Computed values

- C₃N₂OTi₆ in C2/m: r²SCAN stiffness matrix element C46 -1.2 GPa
- Y6BiSb3As2 in C2/m: r2SCAN+rVV10 stiffness matrix element C46 -9.3 GPa
- CuF₂O₂ in C2/m: r2SCAN+rVV10 stiffness matrix element C44 4.0 GPa, stiffness matrix element C55 10.9 GPa, stiffness matrix element C66 16.1 GPa, stiffness matrix element C15 2.6 GPa, stiffness matrix element C25 -1.3 GPa, stiffness matrix element C35 4.6 GPa
- AlAsSe₃ in C2/m: r2SCAN+rVV10 stiffness matrix element C44 6.8 GPa, stiffness matrix element C55 11.5 GPa, stiffness matrix element C66 12.1 GPa, stiffness matrix element C15 1.0 GPa, stiffness matrix element C25 2.5 GPa, stiffness matrix element C35 6.7 GPa
- BaBi₂Mo₄O₁₆ in C2/c: r²SCAN stiffness matrix element C46 1.9 GPa
- Au₄Mg₂Pd₃ in C2/m: r²SCAN stiffness matrix element C46 -1.4 GPa
- RuSc₅Zn₄ in P4/mmm: r²SCAN stiffness matrix element C11 156 GPa, stiffness matrix element C12 61.3 GPa, stiffness matrix element C13 68.3 GPa, stiffness matrix element C33 128 GPa, stiffness matrix element C44 69.2 GPa, stiffness matrix element C66 67.9 GPa
- C10H10N2O4 in P21/c: r2SCAN+rVV10 stiffness matrix element C11 36.2 GPa, stiffness matrix element C12 4.4 GPa, stiffness matrix element C13 6.0 GPa, stiffness matrix element C22 14.9 GPa, stiffness matrix element C23 11.3 GPa, stiffness matrix element C33 17.1 GPa
- La₂N₄Sr₃ in C2/m: r²SCAN stiffness matrix element C46 9.2 GPa
- GaNiS₇Sm₃ in P6₃: r²SCAN stiffness matrix element C11 110 GPa, stiffness matrix element C12 34.3 GPa, stiffness matrix element C13 49.8 GPa, stiffness matrix element C33 99.3 GPa, stiffness matrix element C44 38.6 GPa
- Co₂SiZr₂ in Cmmm: r²SCAN stiffness matrix element C44 34.3 GPa, stiffness matrix element C55 59.8 GPa, stiffness matrix element C66 70.2 GPa
- Cr₂O₁₁Ti₄ in P1̄: r2SCAN+U stiffness matrix element C11 314 GPa, stiffness matrix element C12 130 GPa, stiffness matrix element C13 134 GPa, stiffness matrix element C22 378 GPa, stiffness matrix element C23 127 GPa, stiffness matrix element C33 381 GPa